Simulation summary

WVS3Se (P3m1), point defect Va_V⁰, 24-atom cell, from the pure elements by PBE+D3(BJ) => formation enthalpy 5.39 eV
GeSi$_5$C$_6$ (P3m1, no. 156), neutral C vacancy ($\mathrm{V_{C}}$) (site 1 of 6), 48-atom supercell, referenced to the pure elements by PBEsol => formation enthalpy 2.30 eV
2H-CuGaO2 (P63/mmc), neutral Cu vacancy, 32-atom cell, from the pure elements by PBEsol+D3(BJ) (remark: doubtful: it includes the strain energy of another functional's geometry) => formation enthalpy 1.38 eV
ZrTaS$_4$, neutral Zr vacancy ($\mathrm{V_{Zr}}$) in a sheet, 36-atom supercell, referenced to the pure elements by PW91 (remark: doubtful: it includes the strain energy of another functional's geometry) => formation enthalpy 5.01 eV
Ga$_2$AlP$_3$ (Imm2, no. 44), neutral Ga interstitial ($\mathrm{Ga_{i}}$), 30-atom supercell, referenced to the pure elements by PBEsol => formation enthalpy 3.34 eV
BiSb$_3$Se$_2$Te$_4$ (P1, no. 1), neutral Bi on the Se site ($\mathrm{Bi_{Se}}$) (next to 1 Bi and 5 Sb), 30-atom supercell, referenced to the pure elements by PBE+D3(BJ) => formation enthalpy 1.46 eV
4H-Ge (P63/mmc), neutral Ge vacancy (site 2 of 2), 32-atom cell, from the pure elements by GFN1-xTB (tight binding) => formation enthalpy 0.78 eV
SnGe (F-43m, no. 216), neutral Sn interstitial ($\mathrm{Sn_{i}}$), in the tin-rich limit, using a cell of 32 atoms by PET-MAD-S 1.6 (machine-learned potential) => formation enthalpy 2.76 eV
TiWCu (P3m1, no. 156), neutral Cu on the W site ($\mathrm{Cu_{W}}$), 27-atom supercell, referenced to the pure elements by RPBE (remark: doubtful: it includes the strain energy of another functional's geometry) => formation enthalpy -0.46 eV
Ba$_2$TiTaO$_6$ (P4/mmm, no. 123), neutral O vacancy ($\mathrm{V_{O}}$) (next to 1 Ta and 1 Ti), 30-atom supercell, referenced to the pure elements by MACE-MPA-0 (machine-learned potential) => formation enthalpy 6.44 eV
TaSSe (P6$_3$mc, no. 186), neutral H interstitial defect ($\mathrm{H_{i}}$), 24-atom supercell, referenced to the pure elements by LDA (remark: doubtful: it includes the strain energy of another functional's geometry) => formation enthalpy 0.15 eV
Cs$_4$TiGeCl$_{12}$ (R-3m, no. 166), neutral Cl vacancy ($\mathrm{V_{Cl}}$) (next to 1 Ti), 36-atom supercell, referenced to the pure elements by r²SCAN (remark: doubtful: it includes the strain energy of another functional's geometry) => formation enthalpy 2.50 eV
CsK$_3$Cl$_4$ (Pm-3m, no. 221), neutral K vacancy ($\mathrm{V_{K}}$), 32-atom supercell, referenced to the pure elements by MACE-MPA-0+D3(BJ) (machine-learned potential) => formation enthalpy 3.20 eV
GaAl7 (Cmmm), neutral Ga vacancy, 32-atom cell, Ga-rich by PET-OMat-S (machine-learned potential) => formation enthalpy 0.36 eV
YIn$_3$N$_4$ (Pm-3m, no. 221), neutral In on the Y site ($\mathrm{In_{Y}}$), 32-atom supercell, referenced to the pure elements by LDA => formation enthalpy 3.60 eV
BaAg$_2$As$_2$ (I4/mmm, no. 139), neutral As vacancy ($\mathrm{V_{As}}$), 25-atom supercell, referenced to the pure elements by PET-OMAD-S (machine-learned potential) => formation enthalpy 0.94 eV
Ti3Nb2CN4 (Cm), neutral N vacancy (site 3 of 4), 30-atom cell, from the pure elements by PET-OMat-S (machine-learned potential) => formation enthalpy 2.33 eV
LiHgP (R3m), neutral Hg vacancy, under +3% of biaxial strain in the (111) plane, 24-atom cell, from the pure elements by PBE (remark: doubtful) => formation enthalpy 1.38 eV
HfZr$_3$O$_8$ (Pmm2, no. 25), neutral O vacancy ($\mathrm{V_{O}}$) (site 5 of 6), 24-atom supercell, referenced to the pure elements by LDA (remark: doubtful: it includes the strain energy of another functional's geometry) => formation enthalpy 6.80 eV
Au$_2$InGa$_2$ (P6$_3$/mmc, no. 194), neutral In vacancy ($\mathrm{V_{In}}$), 30-atom supercell, referenced to the pure elements by PBEsol => formation enthalpy 1.68 eV
wurtzite BP, neutral P interstitial ($\mathrm{P_{i}}$), in the boron-rich limit, using a cell of 36 atoms by PBE+D3 (remark: doubtful: it includes the strain energy of another functional's geometry) => formation enthalpy 8.36 eV
half-Heusler TiPtSn, neutral Sn vacancy ($\mathrm{V_{Sn}}$), 24-atom supercell, referenced to the pure elements by r²SCAN => formation enthalpy 4.41 eV
GeSi$_3$O$_8$ (C2, no. 5), neutral F interstitial defect ($\mathrm{F_{i}}$), 24-atom supercell, referenced to the pure elements by PBEsol => formation enthalpy 0.48 eV
Ti$_4$In$_2$CN (P-3m1, no. 164), neutral In vacancy ($\mathrm{V_{In}}$), 32-atom supercell, referenced to the pure elements by PBEsol => formation enthalpy 2.46 eV
chalcopyrite CdGeAs$_2$, neutral Cd vacancy ($\mathrm{V_{Cd}}$), 32-atom supercell, referenced to the pure elements by PBEsol => formation enthalpy 1.94 eV
WMo$_2$VS$_8$ (Cm, no. 8), neutral W on the Mo site ($\mathrm{W_{Mo}}$) (site 1 of 2), 24-atom supercell, referenced to the pure elements by optB88-vdW (remark: doubtful: it includes the strain energy of another functional's geometry) => formation enthalpy 0.22 eV
PtZnGa$_2$Al$_2$ (R3m, no. 160), neutral Pt on the Ga site ($\mathrm{Pt_{Ga}}$) (4-fold site), 24-atom supercell, referenced to the pure elements by PBE (remark: doubtful: it includes the strain energy of another functional's geometry) => formation enthalpy -0.74 eV
NbP (I4$_1$md, no. 109), neutral Nb vacancy ($\mathrm{V_{Nb}}$), in the phosphorus-rich limit, using a cell of 36 atoms by MACE-MPA-0 (machine-learned potential) => formation enthalpy 1.05 eV
LaYO$_3$ (P3m1, no. 156), neutral Y on the La site ($\mathrm{Y_{La}}$), (0001) biaxial strain ε = +2%, 30-atom cell, relative to the pure elements by PBE (remark: doubtful: it includes the strain energy of another functional's geometry) => formation enthalpy -0.66 eV
InGaAl2Sb4 (I-42m, No. 121), In_Al (q = 0) center, 32-atom cell, from the pure elements by SCAN (remark: doubtful: it includes the strain energy of another functional's geometry) => formation enthalpy 0.09 eV
GaAlAsBi (R3m), neutral Ga-on-As antisite, 28-atom cell, from the pure elements by PBE+D3 (remark: doubtful: it includes the strain energy of another functional's geometry) => formation enthalpy 1.08 eV
Lu$_4$NiCd (F-43m, no. 216), neutral Lu vacancy ($\mathrm{V_{Lu}}$) (next to 3 Ni), 24-atom supercell, referenced to the pure elements by PBEsol (remark: doubtful) => formation enthalpy 2.51 eV